Calculated properties

Compound & Space group & Case & Functional & Remark & Result \\
\hline
WGe2 & Pnma & dilute Ga solute & r²SCAN & it replaces Ge & solution energy at the solubility limit 0.06 eV; ΔV on adding the solute -0.2 Å³ per solute atom \\
YNiGa2 & Cmcm & dilute Pd solute & r²SCAN & it replaces Ni & solution energy at the solubility limit 0.17 eV; ΔV on adding the solute 5.9 Å³ per solute atom \\
θ-copper dialuminide & - & dilute Mg solute & r²SCAN & it replaces Al & solution energy at the solubility limit 0.45 eV; ΔV on adding the solute 4.2 Å³ per solute atom \\
B31 nickel monosilicide & - & dilute Sn solute & r²SCAN & it replaces Si & solution energy at the solubility limit 1.08 eV; ΔV on adding the solute 9.1 Å³ per solute atom \\
alpha-tungsten disilicide & - & dilute Ca solute & r²SCAN & it replaces W & solution energy at the solubility limit 4.28 eV; ΔV on adding the solute 11.7 Å³ per solute atom \\
CaNi4Sn2 & I4/mcm & dilute Si solute & r²SCAN & it replaces Sn & solution energy at the solubility limit 0.52 eV; ΔV on adding the solute -9.8 Å³ per solute atom \\
ZrAl3-type MnPd3 & - & dilute Y solute & r²SCAN & it replaces Mn & solution energy at the solubility limit 0.41 eV; ΔV on adding the solute 10.1 Å³ per solute atom \\
CoSn-type iron monostannide & - & dilute Ru solute & r²SCAN & it replaces Fe & solution energy at the solubility limit 0.16 eV; ΔV on adding the solute 3.7 Å³ per solute atom; solute magnetic moment 0.5 μ_B \\
KSbO3-type La3Ir3O11 & - & dilute Al solute & r²SCAN & it replaces Ir & solution energy at the solubility limit 1.06 eV; ΔV on adding the solute -4.4 Å³ per solute atom \\
Ti3B4 & Immm & dilute Ge solute & r²SCAN & it replaces B & solution energy at the solubility limit 2.18 eV; ΔV on adding the solute 10.4 Å³ per solute atom \\
3R-calcium disilicide & R-3m & dilute Ru solute & r²SCAN & it replaces Si & solution energy at the solubility limit 2.81 eV; ΔV on adding the solute -0.6 Å³ per solute atom; E_bind of the solute with its most strongly bound neighboring vacancy 1.47 eV \\
SrPtGe & P2_13 & dilute B atom occupying a Ge lattice site & r²SCAN & - & solution energy at the solubility limit 0.27 eV; ΔV on adding the solute -16.2 Å³ per solute atom \\
Hf3Ge2 & P4/mbm & dilute Zn solute & r²SCAN & it replaces Ge & solution energy at the solubility limit 0.41 eV; ΔV on adding the solute 0.2 Å³ per solute atom \\
Zr3V3C & Fd-3m & dilute Cu solute & r²SCAN & it replaces V & solution energy at the solubility limit -0.10 eV; ΔV on adding the solute -1.9 Å³ per solute atom \\
B20 iron germanide & P2_13 & dilute Sn solute & r²SCAN & it replaces Ge & solution energy at the solubility limit 0.81 eV; ΔV on adding the solute 9.1 Å³ per solute atom \\
NiPdGe & P4/nmm & dilute Ir solute & r²SCAN & it replaces Pd & solution energy at the solubility limit -0.13 eV; ΔV on adding the solute -1.8 Å³ per solute atom \\